Calculated properties

crystal; symmetry; system; functional; remark; highest-frequency Γ mode without LO–TO splitting [cm-1]
Ca3NbAu4; #123; -; HISS; without LO-TO splitting; 208
BaZnSb2; #129; -; PBEsol; without LO-TO splitting; 183
C2H9N11O8; #15; at a pressure of 2 GPa; rVV10; without LO-TO splitting; 3498
TaRhNi2; #123; -; HSE06; without LO-TO splitting; 258
CaHg3STe3; #38; -; PET-OMat-S (machine-learned potential); without LO-TO splitting; 213
UCoGa5; #123; under uniaxial strain of +3% in the [001] direction; PBEsol; without LO-TO splitting; 260
ordered Mg0.5Zn0.5PbS2; #82; -; PET-OMat-S (machine-learned potential); "doubtful: it relaxed to a cell whose proportions differ from the given one's by over 8%; without LO-TO splitting"; 305
Zr4MnCu; P4/mmm; -; PET-OMat-S (machine-learned potential); without LO-TO splitting; 207
MgNi6Ga; #123; -; PBEsol; without LO-TO splitting; 354
C6H16Cu2N2O12; P-1; at 0.5 GPa; r²SCAN+D3(BJ); without LO-TO splitting; 3538
V10FeCo; #139; -; SevenNet-0 (machine-learned potential); without LO-TO splitting; 228
FeCoPt; #62; -; PET-OMat-S (machine-learned potential); without LO-TO splitting; 264
USbTe; #139; -; PBEsol; without LO-TO splitting; 168
Ca2CrP3; #2; -; PBEsol; without LO-TO splitting; 458
ScNi2; Fd-3m; -; r2SCAN; without LO-TO splitting; 328
Li3AuF6; R3; -; SevenNet-0 (machine-learned potential); without LO-TO splitting; 410